At the DFT-PBEsol level, CaLa₂Cu₃ (P4/mmm) shows a density of states within about 0.4 eV of the Fermi energy of 0.855 states/eV per atom.
At the DFT (r2SCAN) level, a neutral Al interstitial in SrMgAl₃ (I4̄m2) (45-atom cell) shows a density of states within about 0.4 eV of the Fermi energy of 0.294 states/eV per atom.
At the r2SCAN+SOC level, the neutral Sr vacancy (site 4 of 5) in Sr₁₄CaMg (P4/mmm) (32-atom cell) shows a density of states within about 0.4 eV of the Fermi energy of 1.230 states/eV per atom.
According to DFT (r2SCAN), a neutral Mg-on-Cu antisite in MgScCu2Ga2 (P-3m1) (36-atom cell) has a density of states within about 0.4 eV of the Fermi energy of 0.379 states/eV per atom.
According to DFT-PBEsol, B substituting for C (next to 4 Sn) in GeSiCSn (Pmm2) (1 in 8) has a density of states within about 0.4 eV of the Fermi energy of 0.152 states/eV per atom.
According to hybrid DFT (HSE06), a neutral Ru vacancy in CaRu2Zn2B (P4/mmm) (24-atom cell) has a density of states within about 0.4 eV of the Fermi energy of 0.406 states/eV per atom.
According to hybrid DFT (HSE06), a neutral H interstitial defect in Cr₃B₂ (P4/mbm) (30-atom cell) has a density of states within about 0.4 eV of the Fermi energy of 0.475 states/eV per atom.
At the HSEsol level, Co substituting for Cu in Rh₂Cu (P3̄m1) (1 in 9) (remark: doubtful: the cells may be in different spin or electronic states, so their differences needn't come from the stated change) shows a density of states within about 0.4 eV of the Fermi energy of 0.651 states/eV per atom, a spin polarization P close to the Fermi level of -37.96 % and a total magnetic moment per cell of 23.44 μB.
At the hybrid DFT (HSE06) level, Sb substituting for Ge in Hf₅Ge₃ (P6₃/mcm) (1 in 12) shows a density of states within about 0.4 eV of the Fermi energy of 0.390 states/eV per atom.
At the r2SCAN+rVV10 level, Lu substituting for Pt in delafossite PtCoO₂ (1 in 7) shows a density of states within about 0.4 eV of the Fermi energy of 0.229 states/eV per atom.
At the r2SCAN+rVV10 level, Nb₃NiS₆ (P6₃22) shows a density of states within about 0.4 eV of the Fermi energy of 0.404 states/eV per atom, a spin polarization P close to the Fermi level of 12.55 % and a maximum spin magnetic moment on a single atom of 1.166 μB.
According to hybrid DFT (HSE06), Y₂Cu₂Ga (C2/m) (remark: doubtful: the average over energy may be far from the value at the Fermi level itself, and can even change the other way) has a density of states within about 0.4 eV of the Fermi energy of 0.602 states/eV per atom.
According to WC, MoNi₂Si₃ (R3m) has a density of states within about 0.4 eV of the Fermi energy of 0.478 states/eV per atom.
At the rVV10 level, the neutral Hf vacancy (next to 2 S, 2 Se and 2 Te) in Hf₄SSe₆Te (Cm) (36-atom cell) shows a density of states within about 0.4 eV of the Fermi energy of 0.320 states/eV per atom.
According to DFT-PBEsol, Co₅Ni₄Cu₂Ag (Cm) has a density of states within about 0.4 eV of the Fermi energy of 1.057 states/eV per atom, a spin polarization P close to the Fermi level of -64.71 % and a maximum spin magnetic moment on a single atom of 1.693 μB.
At the DFT (r2SCAN) level, Fe₄CoPd₂Ni (P4/mmm) shows a density of states within about 0.4 eV of the Fermi energy of 0.696 states/eV per atom, a spin polarization P close to the Fermi level of -62.48 % and a maximum spin magnetic moment on a single atom of 2.983 μB.